Simulation summary

G0W0@r2SCAN (with r2SCAN's spin-orbit coupling added) gives Mg4ZnO5 [C2/m, #12] a calculated lowest direct G₀W₀ quasiparticle gap including SOC of 7.05 eV and a calculated offset of the smallest direct gap above the band gap in G0W0 with SOC of 0.53 eV.

G0W0@r2SCAN (with r2SCAN's spin-orbit coupling added) predicts that Ba2WO5 [Pnma, #62] has a calculated lowest direct G₀W₀ quasiparticle gap including SOC of 4.72 eV and a calculated offset of the smallest direct gap above the band gap in G0W0 with SOC of 0.04 eV.

G0W0@r2SCAN (with r2SCAN's spin-orbit coupling added) predicts that In3GaO6 [Ia-3] has a calculated lowest direct G₀W₀ quasiparticle gap including SOC of 3.14 eV and a calculated offset of the smallest direct gap above the band gap in G0W0 with SOC of 0.07 eV.

G0W0@r2SCAN (with r2SCAN's spin-orbit coupling added) gives Sr8As5I [I-4, #82] a calculated lowest direct G₀W₀ quasiparticle gap including SOC of 2.39 eV and a calculated offset of the smallest direct gap above the band gap in G0W0 with SOC of 0.00 eV.

G0W0@r2SCAN (with r2SCAN's spin-orbit coupling added) gives beta-GaS [P6_3/mmc, #194] a calculated lowest direct G₀W₀ quasiparticle gap including SOC of 3.08 eV and a calculated offset of the smallest direct gap above the band gap in G0W0 with SOC of 0.24 eV.

G0W0@r2SCAN (with r2SCAN's spin-orbit coupling added) gives BaCdO2 [Pnma, #62] a calculated lowest direct G₀W₀ quasiparticle gap including SOC of 2.57 eV and a calculated offset of the smallest direct gap above the band gap in G0W0 with SOC of 0.10 eV.

G0W0@r2SCAN gives magnetoplumbite-type CaAl12O19 a calculated lowest direct G₀W₀ quasiparticle gap including SOC of 7.78 eV and a calculated offset of the smallest direct gap above the band gap in G0W0 with SOC of 0.00 eV.

G0W0@r2SCAN (with r2SCAN's spin-orbit coupling added) predicts that Ba3(BO3)As [P63/mmc] has a calculated lowest direct G₀W₀ quasiparticle gap including SOC of 3.01 eV and a calculated offset of the smallest direct gap above the band gap in G0W0 with SOC of 0.09 eV.

G0W0@r2SCAN (with r2SCAN's spin-orbit coupling added) gives TlGaSe2 [I4/mcm, #140] a calculated lowest direct G₀W₀ quasiparticle gap including SOC of 1.35 eV and a calculated offset of the smallest direct gap above the band gap in G0W0 with SOC of 0.00 eV.

G0W0@r2SCAN (with r2SCAN's spin-orbit coupling added) predicts that InSiS3 [P-31m, #162] has a calculated lowest direct G₀W₀ quasiparticle gap including SOC of 3.22 eV and a calculated offset of the smallest direct gap above the band gap in G0W0 with SOC of 0.79 eV.

G0W0@r2SCAN (with r2SCAN's spin-orbit coupling added) gives Tl2CdBr2Cl2 [Ama2] a calculated lowest direct G₀W₀ quasiparticle gap including SOC of 4.52 eV and a calculated offset of the smallest direct gap above the band gap in G0W0 with SOC of 0.04 eV.

G0W0@r2SCAN (with r2SCAN's spin-orbit coupling added) predicts that Al2SbP [P-4m2, #115] has a calculated lowest direct G₀W₀ quasiparticle gap including SOC of 1.38 eV and a calculated offset of the smallest direct gap above the band gap in G0W0 with SOC of 0.00 eV.